crystal; symmetry; system; lab value; theory; result
VMoSe4; P-6m2; -; -; rev-vdW-DF2; "D_calc 6.318 g/cm3; mean nearest-neighbor separation 2.516 Å; cell length a 3.311 Å; unit-cell parameter c 12.81 Å; average V-site bond length (6 nearest neighbors) 2.491 Å"
NiSi; Fm-3m; -; NiSi (Pnma): density = 5.99 g/cm³; DFT (PBE); "D_calc 5.412 g/cm3; mean nearest-neighbor separation 2.370 Å; cell length a 4.740 Å; shortest interatomic distance involving Ni 2.370 Å"
CsNaSeO4; P-3m1; -; -; DFT (PBEsol); "D_calc 3.970 g/cm3; mean nearest-neighbor separation 1.975 Å; cell length a 6.053 Å; unit-cell parameter c 7.879 Å; mean first-shell distance ⟨R⟩ for the Cs site 2.747 Å"
MoGa4; Immm; -; -; DFT (PBEsol); "D_calc 7.293 g/cm3; mean nearest-neighbor separation 2.455 Å; b lattice parameter 5.915 Å; unit-cell parameter c 7.431 Å; average Mo-site bond length (12 nearest neighbors) 2.831 Å"
In2GeSiO7; C2/m; C2/m order with 100% unlike pairs; -; r2SCAN meta-GGA; "D_calc 5.343 g/cm3; mean nearest-neighbor separation 1.762 Å; cell length a 10.49 Å; b lattice parameter 8.756 Å; unit-cell parameter c 6.655 Å; lattice parameter β (conventional cell) 115.9 degrees"
HfW2MoS8; P-6m2; -; -; PBE+D3(BJ); "D_calc 6.818 g/cm3; mean nearest-neighbor separation 2.438 Å; cell length a 3.235 Å; unit-cell parameter c 24.15 Å; average Hf-site bond length (6 nearest neighbors) 2.486 Å"
TaMoS2Se2; P3m1; -; -; PBE+D3(BJ); "D_calc 7.159 g/cm3; mean nearest-neighbor separation 2.476 Å; cell length a 3.290 Å; unit-cell parameter c 12.35 Å; average Ta-site bond length (6 nearest neighbors) 2.516 Å"
Ga3As2N; Cc; -; -; DFT (PBEsol); "D_calc 5.703 g/cm3; mean nearest-neighbor separation 2.129 Å; cell length a 6.428 Å; b lattice parameter 11.21 Å; unit-cell parameter c 6.356 Å; lattice parameter β (conventional cell) 108.4 degrees"
Sc2PtZn; Fm-3m; -; -; DFT (PBE); "D_calc 7.951 g/cm3; mean nearest-neighbor separation 2.875 Å; cell length a 6.640 Å; average Zn-site bond length (8 nearest neighbors) 2.875 Å"
InGaSe3; C2/m; -; -; DFT (PBEsol); "D_calc 5.133 g/cm3; mean nearest-neighbor separation 2.493 Å; cell length a 14.28 Å; b lattice parameter 3.815 Å; unit-cell parameter c 12.15 Å; lattice parameter β (conventional cell) 124.5 degrees"
Cs2FCl; P4/mbm; -; -; DFT (PBEsol); "D_calc 4.326 g/cm3; mean nearest-neighbor separation 3.005 Å; cell length a 7.934 Å; unit-cell parameter c 3.906 Å; average Cl-site bond length (14 nearest neighbors) 3.690 Å"
YGa2N3; Immm; -; -; DFT (PBEsol); "D_calc 6.681 g/cm3; mean nearest-neighbor separation 2.124 Å; cell length a 3.115 Å; b lattice parameter 4.662 Å; unit-cell parameter c 9.254 Å; average Ga-site bond length (6 nearest neighbors) 2.200 Å"
SeO2; P41212; -; SeO2 (downeyite, P42/mbc): density = 4.161 g/cm³ (X-ray); DFT (PBEsol); "D_calc 4.383 g/cm3; mean nearest-neighbor separation 1.701 Å; cell length a 4.909 Å; unit-cell parameter c 6.976 Å; average Se-site bond length (4 nearest neighbors) 1.913 Å"
TiAgIr2; P4/mmm; -; -; DFT (PBEsol); "D_calc 15.33 g/cm3; mean nearest-neighbor separation 2.724 Å; cell length a 3.949 Å; unit-cell parameter c 3.752 Å; average Ir-site bond length (12 nearest neighbors) 2.747 Å"
Pb3HgSTe3; P3m1; -; -; DFT (PBEsol); "D_calc 6.955 g/cm3; mean nearest-neighbor separation 2.972 Å; cell length a 5.206 Å; unit-cell parameter c 12.58 Å; mean first-shell distance ⟨R⟩ for the Pb site 3.021 Å"
rubidium tetrachloroplatinate; P4/mmm; -; -; DFT (PBEsol); "D_calc 3.826 g/cm3; mean nearest-neighbor separation 2.593 Å; cell length a 7.100 Å; unit-cell parameter c 4.371 Å; average Rb-site bond length (8 nearest neighbors) 3.335 Å"
rocksalt scandium nitride; Fm-3m; +3.6% (001) biaxial strain; unstrained ScN (B1, Fm-3m): density = 4.21 g/cm³; DFT (PBE); "D_calc 4.060 g/cm3; mean nearest-neighbor separation 2.213 Å; shortest center-to-vertex distance in the Sc coordination polyhedron 2.213 Å; longest Sc–X distance (X = first-shell neighbor) 2.334 Å; perpendicular strain ε⊥ along the (001) normal -1.757 %"
Mg6SSe3Te2; P3m1; -; -; r2SCAN meta-GGA; "D_calc 3.325 g/cm3; mean nearest-neighbor separation 2.579 Å; cell length a 4.299 Å; unit-cell parameter c 20.90 Å; average Mg-site bond length (4 nearest neighbors) 2.631 Å"
MgSn2O5; Cmcm; -; -; DFT (PBE); "D_calc 5.251 g/cm3; mean nearest-neighbor separation 2.041 Å; cell length a 3.994 Å; b lattice parameter 10.48 Å; unit-cell parameter c 10.33 Å; average Mg-site bond length (6 nearest neighbors) 2.148 Å"
Pb2MgMoO6; I4/m; -; -; DFT (PBE); "D_calc 8.099 g/cm3; mean nearest-neighbor separation 2.094 Å; cell length a 5.646 Å; unit-cell parameter c 8.113 Å; average Pb-site bond length (12 nearest neighbors) 2.846 Å"
hafnium(IV) nitride; Fd-3m; -; Hf3N4 (cubic (c-Hf3N4), I-43d): density = 13.06 g/cm³; DFT (PBEsol); "D_calc 10.71 g/cm3; mean nearest-neighbor separation 2.108 Å; cell length a 9.021 Å; mean first-shell distance ⟨R⟩ for the Hf site 2.159 Å"
fcc nickel; -; -; density = 8.91 g/cm³ (300 K, bulk), a = 3.52 Å; DFT (PBE); "D_calc 8.966 g/cm3; mean nearest-neighbor separation 2.487 Å; cell length a 3.516 Å; average Ni-site bond length (12 nearest neighbors) 2.487 Å"
GdGa3O6; C2/m; -; -; DFT (PBE); "D_calc 5.918 g/cm3; mean nearest-neighbor separation 1.921 Å; cell length a 11.25 Å; b lattice parameter 3.408 Å; unit-cell parameter c 7.116 Å; lattice parameter β (conventional cell) 107.9 degrees"
cubic Mo4GaSe8; -; -1.2% (110) biaxial strain; -; DFT (PBEsol); "D_calc 7.031 g/cm3; mean nearest-neighbor separation 2.432 Å; shortest center-to-vertex distance in the Mo coordination polyhedron 2.448 Å; longest Mo–X distance (X = first-shell neighbor) 2.939 Å; perpendicular strain ε⊥ along the (110) normal 1.361 %"